Simulation summary

| formula | symmetry | case | theory | electron affinity [eV] |
|---|---|---|---|---|
| orthorhombic Sc₃SbO₇(110) | C222₁, no. 20 | top layer half a plane of O, then O, O, 2 Sc, 2 Sc, O, O, 2 O and 2 O, from the bulk band edges | HSE06 hybrid DFT | 2.7 |
| rhombohedral Nb₇TaLi₈O₂₄(101̄0) | R3, no. 146 | top layer 4 O, then Li₄TaNb₃O₄, from the bulk band edges | r2SCAN meta-GGA | 3.7 |
| Na2ZnCl4 | Pnma | (010) surface, ending in half a plane of Na over Cl, from the bulk band edges | r2SCAN meta-GGA | 2.0 |
| monoclinic In₂Ag₂TeSe₃(110) | C2, no. 5 | top layer Ag, then Se, from the bulk band edges | HSE06 hybrid DFT | 4.7 |
| calcite-type GaBO₃(101̄1) | R3̄c, no. 167 | top layer half a plane of BO, then O, from the bulk band edges | HSE06 hybrid DFT | 2.9 |
| brownmillerite-type GaFeCa₂O₅(001) | - | top layer 2 O, then O, from the bulk band edges | r2SCAN+U | 3.4 |
| 2H-CrCuO₂(112̄0) | - | top layer CrCuO2, then CrCuO2, from the bulk band edges | r2SCAN+U | 2.6 |
| monoclinic Ba₂AgP₂O₈(100) | C2/m, no. 12 | top layer half a plane of Ag, then O, from the bulk band edges | r2SCAN meta-GGA | 5.2 |
| monoclinic InSb₃S₆(100) | P2₁/m, no. 11 | top layer S, then Sb, from the bulk band edges | r2SCAN+rVV10 | 4.0 |
| monoclinic Ga₄InAgTe₈(001) | C2, no. 5 | top layer Te, then AgGa, from the bulk band edges | r2SCAN+rVV10 | 5.0 |
| B1 SrS(110) | - | top layer half a plane of SrS, then SrS, from the bulk band edges | HSE06 hybrid DFT | 1.8 |
| langasite-type HfGa₅La₃O₁₄(101̄0) | - | top layer Ga, then O, from the bulk band edges | r2SCAN meta-GGA | 3.4 |
| monoclinic AuAgS₄(010) | P2/c, no. 13 | top layer Ag, then 2 S, from the bulk band edges | HSE06 hybrid DFT | 4.3 |
| monoclinic FeRbP₂O₇(010) | P2₁/c, no. 14 | top layer half a plane of O, then O, O, O, FePO, P, Rb, O, O, O, O, Rb, P, FePO, O, O, O and 2 O, from the bulk band edges | r2SCAN+U | 5.0 |
| tetragonal Ti₂SrBaO₆(001) | P4/mmm, no. 123 | top layer BaO, then TiO₂, from the bulk band edges | r2SCAN meta-GGA | 0.8 |
| double perovskite TaCrCa₂O₆(001) | - | top layer 2 O, then CrTa, from the bulk band edges | HSE06 hybrid DFT | 2.1 |
| Ba2MgTeO6 | Fm-3m | (100) surface, ending in half a plane of Ba over O, from the bulk band edges | HSE06 hybrid DFT | 1.0 |
| orthorhombic ZnHgTe₂(100) | Pmc2₁, no. 26 | top layer ZnTe, then HgTe, from the bulk band edges | r2SCAN+rVV10 | 4.5 |
| tetragonal Cd₄TeSeS₂(001) | I4̄2m, no. 121 | top layer half a plane of Cd, then 2 S, from the bulk band edges | HSE06 hybrid DFT | 4.3 |
| monoclinic Ca₃SiN₃F(010) | C2/c, no. 15 | top layer 2 Ca, then 2 N, from the bulk band edges | r2SCAN meta-GGA | -0.5 |
| Si2BP | I-42d | (112) surface, ending in Si over Si and BP, from the bulk band edges | r2SCAN meta-GGA | 4.8 |
| trigonal ScZnAgF₆(0001) | P3̄1c, no. 163 | top layer half a plane of Ag, then 3 F, from the bulk band edges | HSE06 hybrid DFT | 2.9 |
| orthorhombic LaAsTe(102) | Pnma, no. 62 | top layer half a plane of As, then As, from the bulk band edges | HSE06 hybrid DFT | 4.7 |
| Mg3N2 | Ia-3 | (201) surface, ending in half a plane of Mg over Mg (out of Mg2N), N, MgN (out of Mg2N), half a plane of Mg and Mg, from the bulk band edges | r2SCAN meta-GGA | 1.8 |